Calculated properties

Formula  Symmetry  Method  Remark  CdZn5O6–CdMg5O6 mixing energy (R3 endmembers as reference) [meV per atom]
triclinic CdMg4ZnO6  P1  r2SCAN  doubtful: it includes the strain energy of another functional's geometry  -2.527